Calculations on the cubic antiperovskite Sr3AsN(110) surface with r²SCAN+rVV10 yield an E_surf of 0.7 J m-2.
With r²SCAN, we obtain for the (100) surface of OsAl (Pm-3m) an E_surf of 2.9 J m-2.
With r²SCAN+rVV10, we obtain for the LiMgI3(10-11) surface (P-31m) (remark: perhaps lowered by a distortion) an E_surf of 0.1 J m-2.
Calculations on the (001) surface of CaYPtGe (Amm2) with r²SCAN yield an E_surf of 0.8 J m-2.
With r²SCAN, we obtain for the LiGa2Te4(0001) surface (P-3m1) an E_surf of 0.0 J m-2.
Calculations on the BaPb2O5(100) surface (C2/c) with r²SCAN+rVV10 yield an E_surf of 0.6 J m-2.
Calculations on the Ti5CuSb2(321) surface (I4/mcm) with r²SCAN yield an E_surf of 1.6 J m-2.
With r²SCAN, we obtain for the Cs2KPd2(10-11) surface (R-3) an E_surf of 0.2 J m-2.